DFT results

formula & functional & remark & result & expt. \\
\hline
a-ZrO$_{2}$ with a crystalline HfTiC$_{2}$ overlayer, with 2 O/nm² at the interface & r2SCAN meta-GGA & a learned potential made the glass; this method failed its lab check & effective work function 3.543 eV & - \\
Nb$_{2}$O$_{5}$ (100)/Ag$_{2}$SO$_{4}$ (001) heterostructure & r2SCAN+rVV10 with HSE06 band edges & - & valence band discontinuity ΔE$_{v}$ (positive if higher in the film) -1.15 eV; conduction band discontinuity ΔE$_{c}$ (positive if higher in the film) -0.21 eV & - \\
film of WTe$_{2}$ (001) on Mg$_{3}$Sb$_{2}$ (10$\bar{1}$1) & r2SCAN+rVV10 & - & shortest nearest-neighbour distance across the interface 2.98 angstrom; interface dipole Δ 0.61 eV & - \\
NbIr (110)/CdZnTe$_{2}$ (001) [zincblende (100)] & r2SCAN+rVV10 with HSE06 band edges & this method failed a lab check: a barrier's change between two metals on one substrate & Schottky barrier height for electrons 1.08 eV; Schottky barrier height for holes 0.45 eV & - \\
film of ScPd$_{2}$Ga on 3C-SiC (001) & r2SCAN meta-GGA & - & γ$_{int}$ 0.86 J/m² & - \\
film of TiCu$_{2}$Al on GaAs (110) & r2SCAN meta-GGA & - & γ$_{int}$ 1.00 J/m² & - \\
film of monoclinic ZrO$_{2}$ (11$\bar{1}$) on InSb (100) & r2SCAN+rVV10 & - & work of separation per unit area 0.49 J/m²; shortest nearest-neighbour distance across the interface 2.31 angstrom; interface dipole Δ -0.57 eV & - \\
TaSi2 on Si(001) & r2SCAN with HSE06 band edges & this method failed its lab check & Schottky barrier height for electrons 0.57 eV; Schottky barrier height for holes 0.55 eV & TaSi2 on Si: Schottky barrier for electrons 0.59 eV (n-type, highest reported value), Schottky barrier for holes 0.52 eV (p-type) \\